Compound  Case  Theory  Remark  ΔE_rem (minimum over sites found, any ligands supplied by the surface) [eV]
rearranged form of bare β-Si3N4(0001), after replacing 2.7 N per nm² by 3 Cl each  removal of one surface atom as SiCl4(g), 1.50 nm² cell  RPBE//r²SCAN+rVV10  not checked against measurements; a rebuilt layer, which a real surface needn't reach; an upper bound  1.59
initially bare Si0.5Ge0.5(100), with buckled dimers (p(2×2)), after adsorbing 13.1 F per nm²  removal of one surface atom as SiF3(g), surface area of 1.23 nm² per cell  RPBE//r²SCAN+rVV10  not checked against measurements; a rebuilt layer, which a real surface needn't reach; an upper bound; one random arrangement of the alloy  2.06
initially bare Al(100), after adsorbing 9.4 H per nm²  removal of one surface atom as AlH3(g), 1.27 nm² cell  rev-vdW-DF2//r²SCAN+rVV10  not checked against measurements; an upper bound  1.62
reconstruction of the fluorinated rutile TiO2 (110) facet with terminally bound and bridging F atoms, after HF adsorption (0.9 molecules nm⁻²)  removal of one surface atom as TiF4(g), surface area of 1.15 nm² per cell  HSE06//r²SCAN+rVV10  not checked against measurements; an upper bound; sensitive to the slab's thickness  1.67
Si(111), with one H on each top Si atom, after adsorbing 2.6 HCl per nm²  removal of one surface atom as SiCl3(g), 1.15 nm² cell  rev-vdW-DF2//r²SCAN+rVV10  not checked against measurements; a rebuilt layer, which a real surface needn't reach; an upper bound  3.10
bare InP(110) following hydrogen adsorption, 16.3 × 10¹⁴ cm⁻² H added  removal of one surface atom as PH3(g), surface area of 1.47 nm² per cell  r²SCAN+rVV10  not checked against measurements; a rebuilt layer, which a real surface needn't reach; an upper bound  1.43
bare TiN(100) following hydrogen adsorption, 11.2 × 10¹⁴ cm⁻² H added  removal of one surface atom as NH3(g), surface area of 0.71 nm² per cell  r²SCAN+rVV10  not checked against measurements; a rebuilt layer, which a real surface needn't reach; an upper bound  1.19
rearranged form of amorphous InGaZnO4 with OH, after adsorbing 5.2 HF per nm²  removal of one surface atom as InF3(g), 1.16 nm² cell  HSE06//r²SCAN+rVV10  not checked against measurements; a rebuilt layer, which a real surface needn't reach; an upper bound; one patch of a glass that a learned potential made  3.75